Simulation summary

lithium zirconium nitride [P-3m1] by DFT (PBEsol) => calculated smallest direct gap 2.360 eV
SrRuS3 [Pm-3m] by SevenNet-l3i5 (machine-learned potential) => energy of formation -0.55 eV/atom
zirconium ditelluride [P-3m1], (0001) biaxial strain, ε = +1.5% by DFT (LDA) => volume 28.3 Å³/atom
TaCuBr2F [Pmmm] by rSCAN (remark: doubtful: a missing or small moment may come from starting with too little spin, or none) => density of states within about 0.2 eV of the Fermi level 0.519 states/eV per atom
Zn2SSe [R3m] by DFT (r2SCAN) => energy relative to the P3m1 structure -1.51 meV/atom
YAH (yttrium orthoaluminate) by DFT (r2SCAN) => hole mass (harmonic mean over directions) 1.222 m_e
SnSiSb2 [R3m] by r2SCAN+rVV10 (remark: doubtful: so small a gap may close between the k-points) => calculated band gap 0.05 eV
Ti3Ta3Al2C4 [P-3m1] by DFT (PBE) => lattice constant a 3.097 Å, lattice constant c 18.93 Å, density 8.329 g/cm³, mean distance to the nearest neighbour 2.271 Å, shortest distance from Ta to its first shell of neighbours 2.179 Å, longest distance from Ta to its first shell of neighbours 2.226 Å
Ag3CuAl8 [C222] by MACE-MPA-0 (machine-learned potential) => lowest optical phonon at the zone centre (negative if imaginary) 47.98 cm⁻¹
cesium tin(IV) iodide double perovskite, +2% uniaxial deformation along [001], cell otherwise fixed by DFT (PBEsol) => energy relative to the unstrained cell 0.630 meV/atom, uniaxial stress, positive in tension 0.268 GPa
GePb4C5 [R3m] by DFT (LDA) => volume 15.7 Å³/atom
15R-silicon carbide, (0001) biaxial strain, ε = +2.4% by revTPSS => hole mass (harmonic mean over directions) 0.513 m_e, energy relative to the unstrained cell 20.74 meV/atom, mean in-plane stress, positive in tension 13.03 GPa; vs experimental value: unstrained SiC (alpha, wurtzite, P63mc): hole mass 1 m_e (300 K)
V2S3Se [P-6m2], ordered P-6m2 structure with 20% unlike-atom pairs by DFT (LDA) (remark: doubtful: it includes the strain energy of another functional's geometry) => energy relative to the P3m1 order 0.922 meV/atom
B2NP [R3m], (0001) biaxial strain, ε = +2% by DFT (LDA) => volume 8.9 Å³/atom
CsAgO [I4/mmm], with the lattice vectors of RbAgO by DFT (PBE) => hole mass (harmonic mean over directions) 1.804 m_e
HfZr3O8 [P-4m2] by GW (G₀W₀@PBE) => calculated band gap 5.65 eV